Formula  Symmetry  Method  Result
PdSn2  #64  r²SCAN  solar absorptance of a flat surface 34 %; localized surface plasmon resonance quality factor −ε_1/ε_2 at 250 nm 0.59; reflectance at 250 nm 54 %; daylight transmittance at a film thickness of 10 nm 13 %
PdPtIn4  #123  r2SCAN, for the best-conducting or the mean polarisation  E_pl of the lowest plasmon mode (best-conducting or average polarization) 12.64 eV